First-principles data

[HSE06] monoclinic S2 Sb1 (C2/m, #12): calculated energy band gap = 1.72 eV